Calculations on a thin (11-20)-oriented layer of Y3C2 (approximately 7 Å thick) with HSE (remark: doubtful: this k-mesh is coarse for a metal) yield a WF of 2.38 eV.
With GGA-PBEsol, we obtain for a (110) film of Fe2Ge (about 11 Å thick, with Mn for the outermost Fe) a WF of 4.68 eV.
Calculations on a thin (10-10)-oriented layer of Mn2Fe3Al4 (roughly 14 angstroms thick, using the ordered phase's crystallographic axes, outermost aluminum atoms replaced by indium) with r²SCAN (remark: doubtful) yield a WF of 4.45 eV.
With HSE, we obtain for cubic RhNiCuGa(1 1 0) surface (space group F-43m) (thickness t = 10.2 Å) a WF of 4.79 eV.
With r²SCAN, we obtain for orthorhombic BaMgAl2Si(1 0 0) surface (space group Imm2) (thickness t = 9.0 Å) a WF of 3.04 eV.
Calculations on a two-dimensional crystal of monoclinic NbPtS2Se2 (space group Pm) (N = 5 layers) with HSE06+D3(BJ) (remark: doubtful) yield a WF of 5.13 eV.
Calculations on orthorhombic ScAu2Si(1 1 0) surface (space group Cmcm) (thickness t = 11.1 Å) with r²SCAN yield a WF of 4.80 eV.
Calculations on rhombohedral RuNi2Cu2(11-20) surface (space group R-3m) (thickness t = 8.9 Å) with WC yield a WF of 4.37 eV.
Calculations on tetragonal Ru2IrSi3(1 1 0) surface (space group P4/mmm) (thickness t = 4.2 Å) with GGA-PBEsol yield a WF of 5.07 eV.
With GGA-PBEsol, we obtain for a thin (110)-oriented layer of ScZr4N5 (approx. thickness: 10 Å, orientation: {210} (parent cubic basis)) a WF of 2.47 eV.
With GGA-PBEsol, we obtain for tetragonal Ti2V2Ir(1 1 0) surface (space group I4/mmm) (thickness t = 8.6 Å) a WF of 4.54 eV.
Calculations on the (100) surface of Sc5AsTe5 (space group C2/m) (18.1 Å film) with r²SCAN yield a WF of 3.91 eV.
Calculations on monoclinic Ni7Zn3(1 0 0) surface (space group C2/m) (thickness t = 12.4 Å) with HSE12s (remark: doubtful: the run may have ended in a false, metastable or unconverged electronic or spin state) yield a WF of 3.78 eV.
With DFT-LDA, we obtain for the (001) surface of PdNi2Sn4 (space group C2/m) (15.2 Å film) a WF of 4.36 eV.
Calculations on rhombohedral CoNi3(11-20) surface (space group R-3m) (thickness t = 3.7 Å) with PBEsol+SOC yield a WF of 4.59 eV.
With r²SCAN, we obtain for the (100) surface of Ni3In (space group I4/mmm) (5.7 Å film) a WF of 4.64 eV.
Calculations on cubic MgZrPtAg(1 1 0) surface (space group F-43m) (thickness t = 4.6 Å) with r²SCAN yield a WF of 4.09 eV.
With HSE, we obtain for a two-dimensional crystal of monoclinic ScGeTe3 (space group P21/m) (N = 2 layers) a WF of 5.52 eV.
With HSE, we obtain for trigonal Rh7Co2(0001) surface (space group P-31m) (thickness t = 12.8 Å) (remark: not the ground state) a WF of 4.93 eV.
With r²SCAN, we obtain for tetragonal Sc5Pd4Au(1 1 0) surface (space group P4/mmm) (thickness t = 9.2 Å) a WF of 3.55 eV.
Calculations on tetragonal VCr7(1 0 0) surface (space group I4/mmm) (thickness t = 8.0 Å) with HSE yield a WF of 4.93 eV.
With r²SCAN+rVV10, we obtain for tetragonal LaRuCoB2(1 0 0) surface (space group I-4m2) (thickness t = 11.3 Å) a WF of 4.14 eV.
With TM, we obtain for trigonal La2Pd6Sn(10-11) surface (space group P-3m1) (thickness t = 7.7 Å) a WF of 2.93 eV.
With HSE, we obtain for the (010) surface of MnCoGe (space group Pnma) (7.4 Å film) a WF of 4.63 eV.